Computed values

| crystal | symmetry | system | method | remark | result | lab value |
|---|---|---|---|---|---|---|
| SnCdS2 | R-3m | - | LDA | doubtful: the gap is so narrow that the bands may be crossed or inverted | computed lowest direct band-gap energy E<sub>dir</sub> 0.583 eV | - |
| Li2Cu2NCl | Immm | +1.5% biaxial strain in the (010) plane | PBE | doubtful | electron effective mass m* 0.66 m0 | - |
| cubic AlCr<sub>4</sub>CuTe<sub>8</sub> | F-43m | - | MACE-MPA-0 (machine-learned potential) | - | min. optical phonon freq. at Γ (imag. as negative) 62.36 cm⁻¹ | - |
| Au2CuSn3 | C2/m | +1% biaxial strain in the (001) plane | PBE | - | density of states within about 0.4 eV of the Fermi energy 0.388 states/eV per atom; energy relative to the unstrained structure 1.174 meV atom⁻¹; direction-averaged in-plane stress σ<sub>ip</sub> (positive for tension) 1.006 GPa | - |
| tetragonal MoTiSr<sub>2</sub>O<sub>6</sub> | I4/m | ε<sub>biax</sub> = +2% in the (110) plane | r2SCAN | doubtful | mean atomic volume 12.6 Å3/atom | - |
| hexagonal Au<sub>5</sub>Rb | P6/mmm | cell parameters taken from KAu<sub>5</sub> | LDA | - | density of states at the Fermi level 0.227 states/eV per atom | - |
| RhCu | R-3m | at 12 GPa | PET-OMAD-S (machine-learned potential) | - | mean atomic volume 12.0 Å3/atom | - |
| orthorhombic Co<sub>6</sub>Mn | Cmcm | - | PBEsol | doubtful | mean atomic volume 10.6 Å3/atom | - |
| cubic CdLa<sub>2</sub>S<sub>4</sub> | Fd-3m | cell parameters taken from Lu<sub>2</sub>CdS<sub>4</sub> | HSE06 | - | computed lowest direct band-gap energy E<sub>dir</sub> 1.834 eV | unstrained CdLa2S4 (Th3P4 type, I-43d): optical gap = 2.6 eV (approximate, optical absorption) |
| tetragonal Cr<sub>2</sub>Mo<sub>2</sub>SrO<sub>9</sub> | I4/mmm | - | r2SCAN | - | largest local magnetic moment (spin contribution) 3.340 μB | - |
| trigonal Mn<sub>5</sub>V<sub>5</sub>Si<sub>6</sub> | P31m | - | PBE | not the ground state | mean atomic volume 12.5 Å3/atom | - |
| orthorhombic GaCo<sub>4</sub>Ge<sub>3</sub> | Pmc2<sub>1</sub> | under 6 GPa pressure | PBE | - | computed E<sub>gap</sub> 0.00 eV | - |